{"formula": "Hf₃TeSe", "sg": "Cmcm, #63", "xc": "optB88-vdW", "remark": "doubtful: it includes the strain energy of another functional's geometry", "energy of mixing from Hf3Te2 and Hf3Se2 in the I4/mmm structure [meV/atom]": 3.926}